Crystal, Space group, Case, Functional, Remark, Result, lab value
InAl2N3, P-3m1, at 6 GPa, r2SCAN, -, cell volume per atom 9.5 Å³/atom, -
Al₅W, P6₃22, -, PBEsol+SOC, -, DOS within ~0.4 eV of EF 0.188 states/eV per atom, -
Ag₂I₆Pd, P3̄1m, -, WC, doubtful: it includes the strain energy of another functional's geometry, E_f -0.30 eV per atom, -
C₂SiTa₃, P6₃/mmc, -, PBEsol, -, electrical resistivity at 300 K 38.1 uOhm cm, -
AsBiRh₂Ti₂, P4̄m2, -, optB86b-vdW, -, Debye temperature from elastic wave velocities 295.1 K, -
Cu₂S₄V, P4̄2m, +0.8% biaxial strain in the (001) plane, optB88-vdW, without LO-TO splitting, highest phonon wavenumber at q = 0 (without LO–TO splitting) 454 cm-1, -
MgO₃Sn, R3c, -, SOGGA11-X, -, computed energy band gap 6.19 eV, "MgO3Sn (phase not stated): optical gap = 3.38 eV (film, direct allowed, spray-deposited from 1:1 Mg:Sn solution, annealed at 500 C, Tauc plot)"
BSeTiZr, R3m, -, PET-OMat-S (machine-learned potential), -, elastic constant C44 112.7 GPa; Poisson's ratio (Voigt–Reuss–Hill average) 0.231; polycrystalline longitudinal elastic wave velocity vl 6.414 km s⁻¹; shear sound speed (polycrystalline) 3.795 km s⁻¹; Debye temperature from elastic wave velocities 496.7 K, -
Zr2InAl, P4/mmm, -, PBEsol, -, direction-averaged resistivity scaling figure of merit (ρ0λ) 11.39 10⁻¹⁶ Ω m²; ρλ figure of merit for basal-plane transport 8.745 10⁻¹⁶ Ω m²; out-of-plane (c-axis) ρλ product 28.91 10⁻¹⁶ Ω m²; Poisson's ratio (Voigt–Reuss–Hill average) 0.278; polycrystalline longitudinal elastic wave velocity vl 5.190 km s⁻¹; shear sound speed (polycrystalline) 2.877 km s⁻¹, -
Au₂GaZr₃, P4/mmm, -, r2SCAN, -, electrical resistivity at 300 K 26.6 uOhm cm, -
GeS₂, P4₁2₁2, -, PBEsol, -, E_f -0.29 eV per atom, GeS2 (phase not stated): formation enthalpy = -125.4 kJ/mol (298 K)
CdPb₄STe₄, R3m, +2.4% shear strain between [11-20] and [1-100], PET-OMat-S (machine-learned potential), -, elastic strain energy 0.407 meV/atom; shear stress τ 0.159 GPa, -
Ir₂Sc₃Tl, P4/mmm, -, HSE06, -, computed energy band gap 0.00 eV, -
yavapaiite-type GeO₈P₂Sr, C2/m, -, WC, doubtful: it includes the strain energy of another functional's geometry, E_f -2.36 eV per atom, -
AsRhSe, P2₁3, -, r²SCAN+SOC, -, E_f -0.67 eV per atom, -
AuGeSc, P6₃mc, -, HSE06, -, computed energy band gap 0.00 eV, -